Computed values

When Mg-site Li in C1 Mg1 N2 (#194) is calculated with r2SCAN with HSE06 band edges (remark: further charges may be stable), the full width at half maximum of the emission band at 300 K for electron capture at charge 0 is 0.56 eV. When S-site P in K1 Rb1 S1 (#62) is calculated with r2SCAN+rVV10 with HSE06 band edges, the luminescence band width at 300 K for capture of a hole by the defect with charge -1 is 0.39 eV. We ran r2SCAN with HSE06 band edges on Si-site Al in melilite-type Sr2ZnSi2O7 (remark: further charges may be stable) and found that its full width at half maximum of the emission band at 300 K for electron capture at charge 0 is 0.72 eV. When N on O's site in Ag2Ta4O11 (R-3c) (site 36f at 0.03 0.28 0.53) is calculated with r2SCAN with HSE06 band edges, the full width at half maximum of the emission band at 300 K for electron capture at charge 0 is 0.60 eV. We ran r2SCAN with HSE06 band edges on Zr-site Al in Ca2 O10 Si2 Ti1 Zr1 (#2) and found that its full width at half maximum of the emission band at 300 K for electron capture at charge 0 is 0.85 eV. We ran r2SCAN with HSE06 band edges on N-site P in anosovite-type Ta3N5 (8f site at (0, 0.31, 0.07)) (remark: further charges may be stable) and found that its luminescence band width at 300 K for capture of a hole by the defect with charge +3 is 0.45 eV. We ran r2SCAN with HSE06 band edges on O-site Cl in Lu2 O6 W1 (#19) (Wyckoff position 4a (0.18, 0.64, 0.82)) and found that its luminescence band width at 300 K for capture of a hole by the defect with charge 0 is 0.67 eV. We ran r2SCAN with HSE06 band edges on O-site N in Al1 Ga1 O4 Zn1 (#74) (Wyck. 8i, x/a = 0.23, y/b = 0.25, z/c = 0.02) and found that its full width at half maximum of the emission band at 300 K for electron capture at charge 0 is 0.68 eV.